Simulation summary

| compound | symmetry | case | functional | remark | result |
|---|---|---|---|---|---|
| Pd9AlSn2 | P-3m1 | - | GGA-PBEsol | - | energy of formation -0.56 eV per atom |
| ordered ZnS0.25Se0.25Te0.5 | P3m1, trigonal | - | Stillinger-Weber (force field) | - | lowest optical phonon at the zone centre (negative if imaginary) 48.79 cm⁻¹ |
| AlZn$_{3}$ | R-3m | - | r2SCAN-L | - | volume 15.1 Å³ per atom |
| InGeI$_{2}$Br | Cm | - | GGA-PBEsol | - | volume 34.2 Å³ per atom |
| BaCa$_{2}$FeO$_{5}$ | Immm | - | r²SCAN | - | density 4.862 g/cm³; mean distance to the nearest neighbour 2.132 Å; lattice constant a 3.757 Å; lattice constant b 5.798 Å; lattice constant c 11.08 Å; mean distance from Ca to its 7 nearest neighbours 2.415 Å |
| MgHg$_{3}$S$_{2}$Te$_{2}$ | Amm2 | on the lattice of CdHg3S2Te2 | TASK | - | calculated band gap 0.66 eV |
| Ir2RhAg | Pmm2 | - | r2SCAN+SOC | - | density of states within about 0.2 eV of the Fermi level 1.011 states/eV per atom; mean Fermi velocity 3.333 10⁵ m/s |
| Sr$_{2}$AuP | Fm-3m | - | PET-MAD-S 1.6 (machine-learned potential) | - | energy of formation -1.03 eV per atom |
| ScAu$_{4}$Sn | P6/mmm | - | HSEsol | - | calculated band gap 0.00 eV |
| Sc$_{3}$MoRu$_{2}$ | P4/mmm | - | HSE | - | bulk modulus 139 GPa |
| CsRbGeBr3Cl | I4mm | - | HISS | - | hole mass (harmonic mean over directions) 0.179 m_e; highest zone-centre vibration of the computed cell 166.2 cm⁻¹ |
| CdGaPSe | R3m | - | WC | - | hole mass (harmonic mean over directions) 0.133 m_e |
| MgCaTe2 | P4/mmm | - | vdW-DF3-opt1 | - | lowest optical phonon at the zone centre (negative if imaginary) 44.37 cm⁻¹ |
| IrIn2 | I4/mcm | - | r²SCAN | - | volume 20.1 Å³ per atom |
| ordered Sn$_{0.25}$Si$_{0.75}$ | Pmmn | - | AM05 | - | lowest optical phonon at the zone centre (negative if imaginary) 69.02 cm⁻¹ |
| MgLa$_{3}$O | Pm-3m | - | GGA-PBEsol | - | energy of formation -1.24 eV per atom |
| Cd2Be2S3Se | Amm2 | at 10 GPa | GGA-PBEsol | - | static permittivity 9.0 |
| AuCd$_{2}$InSe$_{4}$ | Cm | - | HSE | - | calculated smallest direct gap 0.358 eV |
| Cs$_{2}$RbKH$_{4}$ | P4/mmm | - | DFT-LDA | - | volume 26.0 Å³ per atom |
| ordered PbGe$_{0.5}$Sn$_{0.5}$ | P3m1 | - | r2SCAN+SOC | - | volume 35.1 Å³ per atom |
| B$_{3}$GaAs$_{4}$ | P3m1 | - | r²SCAN | without LO-TO splitting | top optical phonon 677 cm⁻¹ |
| Mg$_{2}$Rh$_{4}$ZnSi | P4/mmm | - | HSE | - | calculated band gap 0.00 eV |
| Cu$_{2}$SiS$_{2}$Te | Imm2 | at 4 GPa | r²SCAN | doubtful | mean electronic relative permittivity 8.975; long-wavelength refractive index (mean over directions) 2.996 |
| Ta$_{4}$WV | P4/mmm | - | GGA-PBEsol | - | density of states within about 0.2 eV of the Fermi level 1.195 states/eV per atom; shear modulus (Hill average) 64.96 GPa; Young's modulus (Hill average) 177.4 GPa; elastic constant C11 329.6 GPa; elastic constant C12 160.4 GPa; elastic constant C13 169.5 GPa |